Computed values

* rhombohedral titanium ditelluride [R-3m], neutral Te antisite on the Ti site, calculated in a cell of 36 atoms: r2SCAN+D3(BJ) density of states within about 0.4 eV of the Fermi level 0.456 states/eV per atom
* CoNi2Cu3Al6 [Cmmm]: HSEsol density of states within about 0.4 eV of the Fermi level 0.184 states/eV per atom, spin polarisation near the Fermi level -10.49 %, largest spin moment on one atom 1.306 μB
* Ag2TcBr6, free-standing 2D crystal: MS-B86bl density of states within about 0.4 eV of the Fermi level 0.855 states/eV per atom
* trigonal TiMo2Se6 [P3m1], As-for-Se substitution (site 6 of 6), substituted fraction x = 1/24: optB88-vdW density of states within about 0.4 eV of the Fermi level 0.327 states/eV per atom
* VCo3 [Pm-3m], As substituting for V, 1 in 8: HSE06 density of states within about 0.4 eV of the Fermi level 0.328 states/eV per atom
* hexagonal BaMg6Zn4 [P-6m2], Cu-for-Zn substitution (8-fold site), substituted fraction x = 1/12: r2SCAN density of states within about 0.4 eV of the Fermi level 0.402 states/eV per atom
* CaLaGaSi [Amm2]: r2SCAN density of states within about 0.4 eV of the Fermi level 0.453 states/eV per atom
* Sc2BiO2 [I4/mmm]: HSE06 density of states within about 0.4 eV of the Fermi level 0.102 states/eV per atom
* tetragonal FePd6Al [P4/mmm], Tl-for-Al substitution, substituted fraction x = 1/4: PBEsol density of states within about 0.4 eV of the Fermi level 0.812 states/eV per atom, spin polarisation near the Fermi level -12.91 %, net spin moment of the cell 16.63 μB, largest spin moment on one atom 3.292 μB
* Hf3C2Sn [P63/mmc]: HSE06 density of states within about 0.4 eV of the Fermi level 0.212 states/eV per atom
* Nb2CN [P3m1], W substituting for Nb (site 3 of 4), 6.25% W: PBEsol density of states within about 0.4 eV of the Fermi level 0.381 states/eV per atom
* delta-Pd2Al3, Tl-for-Al substitution (11-fold site), substituted fraction x = 1/27: PBEsol density of states within about 0.4 eV of the Fermi level 0.243 states/eV per atom
* tetragonal Ti5In11 [P4mm], Zn-for-In substitution (site 6 of 7), substituted fraction x = 1/22: LDA density of states within about 0.4 eV of the Fermi level 0.600 states/eV per atom
* tetragonal NbMnAu2 [P4/mmm]: BEEF-vdW density of states within about 0.4 eV of the Fermi level 0.746 states/eV per atom, largest spin moment on one atom 3.744 μB
* triclinic Nb2W2S7Se [P1], neutral Se antisite on the W site (next to 5 S and 1 Se), calculated in a cell of 24 atoms: r2SCAN density of states within about 0.4 eV of the Fermi level 0.319 states/eV per atom
* monoclinic Ca2GaAl2 [C2/m], neutral vacant Al site (4-fold site), calculated in a cell of 30 atoms: r2SCAN density of states within about 0.4 eV of the Fermi level 0.466 states/eV per atom
* orthorhombic ZrTa2MoS8 [Pmm2]: rVV10 (remark: doubtful: two programs disagree under rVV10) density of states within about 0.4 eV of the Fermi level 0.484 states/eV per atom
* monoclinic Sr2In3 [C2/m]: MS-PBEl density of states within about 0.4 eV of the Fermi level 0.707 states/eV per atom
* diamond-cubic Ge [Fd-3m]: vdW-DF-cx density of states within about 0.4 eV of the Fermi level 0.061 states/eV per atom
* hexagonal Zr3TiWSi3 [P-6c2], Nb-for-Ti substitution, substituted fraction x = 1/4: HSE06 density of states within about 0.4 eV of the Fermi level 0.444 states/eV per atom
* trigonal Nb6Si3S3Te2Se [P31m]: r2SCAN density of states within about 0.4 eV of the Fermi level 0.375 states/eV per atom
* hexagonal BaSrRh6Zn4 [P6/mmm]: HSE06 density of states within about 0.4 eV of the Fermi level 0.509 states/eV per atom, shear modulus (Hill average) 51.69 GPa, Young's modulus (Hill average) 135.0 GPa, elastic constant C11 170.3 GPa, elastic constant C12 80.29 GPa, elastic constant C13 83.19 GPa
* tetragonal CeNi2P2 [I4/mmm], neutral Ni antisite on the P site, calculated in a cell of 25 atoms: PBEsol (remark: doubtful: the average over energy may be far from the value at the Fermi level itself, and can even change the other way) density of states within about 0.4 eV of the Fermi level 1.453 states/eV per atom
* Be6Nb8V [P4/mbm], middle pair: HSE06 density of states within about 0.4 eV of the Fermi level 0.780 states/eV per atom